{"compound": "O3PbPd2", "space_group": "Cmmm", "method": "r²SCAN", "lattice constant a [Å]": 4.058, "lattice constant b [Å]": 12.40, "lattice constant c [Å]": 3.522, "density [g/cm³]": 8.769, "mean distance to the nearest neighbour [Å]": 2.136, "shortest distance from Pb to its first shell of neighbours [Å]": 2.687}
{"compound": "TaW2MoS8", "space_group": "P3m1", "method": "GFN1-xTB (tight binding)", "elastic constant C33 [GPa]": 87.38, "elastic constant C44 [GPa]": 6.49, "Poisson's ratio (Hill average)": 0.302}
{"compound": "Fe2PtNi9", "space_group": "P4/mmm", "method": "MACE-MPA-0 (machine-learned potential)", "remark": "without LO-TO splitting", "top optical phonon [cm-1]": 257}
{"compound": "NbRu2Si2Zr", "space_group": "Pm", "system": "-1% (010) biaxial strain", "method": "GGA-PBEsol", "calculated band gap [eV]": 0.00}
{"compound": "Ge2CO2", "space_group": "I-4m2", "system": "-0.5% biaxial strain in the (001) plane", "method": "PBE+D3", "lowest optical phonon at the zone centre (negative if imaginary) [cm⁻¹]": 166.2}
{"compound": "ordered W0.5Mo0.5Te2", "system": "sheet", "method": "r²SCAN", "ionization energy [eV]": 4.90}
{"compound": "As3Ga2In3P2", "space_group": "R3m", "system": "at 1 GPa", "method": "r²SCAN", "change in volume [%]": -1.450}
{"compound": "Li3Ag5O4", "space_group": "C2/m", "method": "GGA-PBEsol", "density [g/cm³]": 6.031, "mean distance to the nearest neighbour [Å]": 1.904, "lattice constant a [Å]": 10.23, "lattice constant b [Å]": 6.382, "lattice constant c [Å]": 7.268, "β of the conventional cell [°]": 133.6}
{"compound": "PtPd3Si4", "space_group": "Pm", "method": "PET-MAD-S 1.6 (machine-learned potential)", "volume [Å³/atom]": 14.8}
{"compound": "CGeSiSn", "space_group": "Pmm2", "system": "at 5 GPa", "method": "GGA-PBEsol", "density of states within about 0.2 eV of the Fermi level [states/eV per atom]": 0.260, "mean Fermi velocity [10⁵ m/s]": 8.611}
{"compound": "Be2Cd3SSe5Zn", "space_group": "P3m1", "method": "RPBE", "volume [Å³/atom]": 24.8}
{"compound": "HfTi2NiSi4", "space_group": "Pm", "system": "+0.75% biaxial strain in the (100) plane", "method": "r²SCAN", "density of states within about 0.2 eV of the Fermi level [states/eV per atom]": 0.536, "energy relative to the unstrained cell [meV/atom]": 1.022, "mean in-plane stress, positive in tension [GPa]": 1.599}
{"compound": "cobalt(II) fluoride", "space_group": "P4_2/mnm", "system": "+0.8% (001) biaxial strain", "method": "LDA", "net moment [μB/atom]": 1.00}
{"compound": "MnPt", "space_group": "P4/mmm", "method": "WC", "remark": "doubtful: the run may have ended in a false, metastable or unconverged electronic or spin state", "density of states within about 0.4 eV of the Fermi level [states/eV per atom]": 0.542, "largest spin moment on one atom [μB]": 3.614, "measured": "ordered moment 4.3 μB (for Mn, atomically ordered)"}
{"compound": "calcium stannate", "space_group": "Pm-3m", "system": "lattice fixed to that of SrSnO3", "method": "GGA-PBE", "mean distance to the nearest neighbour [Å]": 2.226, "mean distance from the Ca site to its 12 nearest neighbours [Å]": 2.908}
{"compound": "ordered CoGe0.25Si0.75", "space_group": "R3", "method": "GGA-PBEsol", "remark": "doubtful: it includes the strain energy of another functional's geometry", "energy of formation [eV/atom]": -0.57}